Simulation summary

Compound, Symmetry, Method, Conduction-band effective mass [m0]
Li2InGaSSe3, "P1, no. 1", DFT (r2SCAN), 0.28